Q: What does DFT (r2SCAN) give for rock-salt NbC (under biaxial strain of -3% in the (111) plane)?
A: The density of states within about 0.2 eV of the Fermi level is 0.343 states/eV per atom, the mean Fermi velocity is 8.566 10⁵ m/s, the energy relative to the unstrained cell is 41.01 meV/atom and the mean in-plane stress, positive in tension is -20.01 GPa.

Task: estimate the TPSS result for NiB [Pnma].
Answer: density of states within about 0.2 eV of the Fermi level 0.387 states/eV per atom

Q: What does AM05 give for HfW2MoN4 [#156] ([1-100]–[11-20] shear strain: +3%)?
A: The density of states within about 0.2 eV of the Fermi level is 0.359 states/eV per atom.

Q: What does DFT (r2SCAN) give for Hf2V2CN3 [#12] (+3% biaxial strain in (100), no Poisson relaxation)?
A: The density of states within about 0.2 eV of the Fermi level is 0.555 states/eV per atom, the energy relative to the unstrained cell is 35.28 meV/atom and the mean in-plane stress, positive in tension is 16.80 GPa.

Task: estimate the DFT (LDA) result for VSnS4 [#164] (remark: doubtful).
Answer: density of states within about 0.2 eV of the Fermi level 0.338 states/eV per atom and spin polarisation near the Fermi level 69.28 %

Q: What does MS2 give for Ta3Nb2C5 [#12]?
A: The density of states within about 0.2 eV of the Fermi level is 0.340 states/eV per atom.

Task: estimate the SCAN result for Hf2TiMoSi4 [Pmmm].
Answer: density of states within about 0.2 eV of the Fermi level 0.511 states/eV per atom

Q: What does DFT (PBEsol) give for PdPtTe2 [P-3m1] (at 2 GPa)?
A: The density of states within about 0.2 eV of the Fermi level is 0.519 states/eV per atom.

Task: estimate the DFT (r2SCAN) result for NbWAsP3 [#8].
Answer: density of states within about 0.2 eV of the Fermi level 0.384 states/eV per atom

Q: What does optB88-vdW give for PdHg2Zn [#25] (under biaxial strain of +1.5% in the (001) plane)?
A: The density of states within about 0.2 eV of the Fermi level is 0.366 states/eV per atom and the mean in-plane stress, positive in tension is 0.508 GPa.

Q: What does DFT (PBEsol) give for Cu2In2SnSb [#115] (under biaxial strain of +1.5% in the (001) plane)?
A: The density of states within about 0.2 eV of the Fermi level is 0.339 states/eV per atom, the energy relative to the unstrained cell is 3.656 meV/atom and the mean in-plane stress, positive in tension is 2.096 GPa.

Task: estimate the DFT (PBEsol) result for Ti4SiGe3 [#8].
Answer: density of states within about 0.2 eV of the Fermi level 0.837 states/eV per atom

Q: What does WC give for WTiSi2 [#25] (+2% biaxial strain in (001), no Poisson relaxation)?
A: The density of states within about 0.2 eV of the Fermi level is 0.414 states/eV per atom and the mean Fermi velocity is 5.913 10⁵ m/s.

Q: What does DFT (PBE) give for WMoCo6 [#187] (+2% uniaxial deformation along [0001])?
A: The density of states within about 0.2 eV of the Fermi level is 0.757 states/eV per atom, the spin polarisation near the Fermi level is -7.03 %, the largest spin moment on one atom is 0.404 μB, the energy relative to the unstrained cell is 6.078 meV/atom and the uniaxial stress, positive in tension is 8.343 GPa.

Q: What does WC give for Ga2AlN2Sb [#156]?
A: The density of states within about 0.2 eV of the Fermi level is 0.236 states/eV per atom.

Task: estimate the LAK result for FeSi2 [#123] (+1.5% uniaxial deformation along [100]).
Answer: density of states within about 0.2 eV of the Fermi level 0.322 states/eV per atom, mean Fermi velocity 2.613 10⁵ m/s, energy relative to the unstrained cell 2.820 meV/atom and uniaxial stress, positive in tension 4.947 GPa

Q: What does PBE+U give for SmLaRh2Cu2 [Imm2]?
A: The density of states within about 0.2 eV of the Fermi level is 0.596 states/eV per atom, the spin polarisation near the Fermi level is 2.44 % and the largest spin moment on one atom is 5.814 μB.

Task: estimate the DFT (LDA) result for Fe7Ni [C2/m] (-2% biaxial strain in the (001) plane).
Answer: density of states within about 0.2 eV of the Fermi level 1.216 states/eV per atom, spin polarisation near the Fermi level 7.60 %, largest spin moment on one atom 1.895 μB, energy relative to the unstrained cell 13.81 meV/atom and mean in-plane stress, positive in tension -10.72 GPa

Q: What does DFT (PBE) give for hexagonal YPdAl (under biaxial strain of -3% in the (11-20) plane)?
A: The density of states within about 0.2 eV of the Fermi level is 0.696 states/eV per atom, the energy relative to the unstrained cell is 15.60 meV/atom and the mean in-plane stress, positive in tension is -4.199 GPa.

Task: estimate the r2SCAN+rVV10 result for NbWS4 [Cm] (+2.4% biaxial strain in the (100) plane, other dimensions held).
Answer: density of states within about 0.2 eV of the Fermi level 0.388 states/eV per atom

Q: What does DFT (PBE) give for HfZrN2 [P4/nmm] (+2% biaxial strain in the (001) plane)?
A: The density of states within about 0.2 eV of the Fermi level is 0.320 states/eV per atom and the mean in-plane stress, positive in tension is 10.48 GPa.

Experimentally, GaAs (F-43m) has a shear modulus of 48.7 GPa and a Young's modulus of 116 GPa.
Task: estimate the DFT (PBE) result for B1 GaAs.
Answer: density of states within about 0.2 eV of the Fermi level 0.578 states/eV per atom, mean Fermi velocity 9.144 10⁵ m/s, shear modulus (Hill average) 21.42 GPa, Young's modulus (Hill average) 58.57 GPa and energy relative to the wurtzite structure 298.6 meV/atom

Task: estimate the DFT (PBEsol) result for B4N2AsP [#1].
Answer: density of states within about 0.2 eV of the Fermi level 0.139 states/eV per atom

Q: What does DFT (PBE) give for FeCoPdCu [#47] (under biaxial strain of +1.5% in the (001) plane)?
A: The density of states within about 0.2 eV of the Fermi level is 0.824 states/eV per atom, the mean Fermi velocity is 2.943 10⁵ m/s, the spin polarisation near the Fermi level is -61.46 % and the largest spin moment on one atom is 2.958 μB.

Task: estimate the DFT (PBEsol) result for BiSb [#225] (remark: doubtful).
Answer: density of states within about 0.2 eV of the Fermi level 0.180 states/eV per atom and mean Fermi velocity 6.903 10⁵ m/s

Q: What does DFT (PBEsol) give for hexagonal WN [#187] (uniaxially strained by +1.6% along [1-100], zero transverse strain)?
A: The density of states within about 0.2 eV of the Fermi level is 0.527 states/eV per atom and the mean Fermi velocity is 6.893 10⁵ m/s.

When Co (phase not stated) is measured, the ordered moment is 1.71 μB (for Co, spin moment, 3d plus 4s, neutron diffraction).
Task: estimate the WC result for Co [Fd-3m].
Answer: density of states within about 0.2 eV of the Fermi level 1.277 states/eV per atom, spin polarisation near the Fermi level -60.34 % and largest spin moment on one atom 1.760 μB

Q: What does DFT (LDA) give for ZrCd2 [I4/mmm] (+3% biaxial strain in the (001) plane)?
A: The density of states within about 0.2 eV of the Fermi level is 0.702 states/eV per atom and the mean Fermi velocity is 4.888 10⁵ m/s.

Q: What does DFT (PBE) give for BaMg4La [#216]?
A: The density of states within about 0.2 eV of the Fermi level is 0.908 states/eV per atom.

Q: What does DFT (PBE) give for NbMoN2Br2 [#187]?
A: The density of states within about 0.2 eV of the Fermi level is 0.524 states/eV per atom.

Task: estimate the DFT (PBEsol) result for Ga3SbN4 [#215].
Answer: density of states within about 0.2 eV of the Fermi level 0.275 states/eV per atom

In experiments on unstrained Ni3Fe (Cu3Au type (L1_2), Pm-3m), the ordered moment is 2.97 μB (for Fe, 298 K, neutron diffraction and magnetization).
Task: estimate the DFT (PBEsol) result for Ni3Fe [#166] (under biaxial strain of +1% in the (0001) plane).
Answer: density of states within about 0.2 eV of the Fermi level 1.218 states/eV per atom, mean Fermi velocity 2.650 10⁵ m/s, spin polarisation near the Fermi level -68.59 %, largest spin moment on one atom 2.480 μB, energy relative to the unstrained cell 2.798 meV/atom and mean in-plane stress, positive in tension 4.460 GPa